Computed values

ordered InP₀.₅Sb₀.₅ [I4̄2d] / HISS / electron effective mass 0.06 m₀
KMgSbBr₄Cl₂ [C2] / r2SCAN (remark: doubtful) / electron effective mass 1.21 m₀
SrSiO₃ [Pna2₁] / HLE17 / electron effective mass 0.55 m₀
ordered Mg₀.₅Cd₀.₅Te₀.₅S₀.₅ [Cm] / sX-LDA / electron effective mass 0.17 m₀
Cd₃AlGa₂As₃Se₃ [Cm] / PBEsol / electron effective mass 0.04 m₀
MgZnSiO₄ [Cm] / PBEsol / electron effective mass 0.37 m₀
CuAg3Cd2I8 [C2] / PBEsol / electron effective mass 0.21 m₀
ordered Mg₀.₂Cd₀.₈S₀.₆Te₀.₃Se₀.₁ [Pm] / r2SCAN / electron effective mass 0.15 m₀
ordered Cd₀.₂Mg₀.₂Zn₀.₆O [P1] / PBEsol / electron effective mass 0.15 m₀
AgBS₂ [C2/c] / BEEF-vdW / electron effective mass 0.82 m₀
CuP2BiSe6 [R-3], sheet, 1 layer / vdW-DF-cx / electron effective mass 0.17 m₀
K₂HgGeSe₄ [I4̄2m] / HISS / electron effective mass 0.43 m₀